Calculated properties

Compound	Space group	Functional	Calculated VBM–CBM gap [eV]
In2Ga2P2SbAs	#3	DFT-HSE06	0.60
MgZnCdSSe2	#9	SOGGA11	2.25